Simulation summary

- orthorhombic BaS₄Sm₂ in Pnma: r²SCAN+rVV10 hole mass (along a) 0.57 m_e, hole mass (along c) 1.7 m_e, hole mass (along b) 2.4 m_e